Simulation summary

crystal; symmetry; case; functional; median mean free path Λ of thermal energy carriers [nm]; median group speed of heat-conducting phonon modes [km/s]; median τ of heat-carrying phonons [ps]
B1 calcium polonide; -; temperature: 300 K; r²SCAN+rVV10; 53; 1.6; 32
P2Te2O9; Cc; at 600 K; r2SCAN; 13; 2.4; 4.9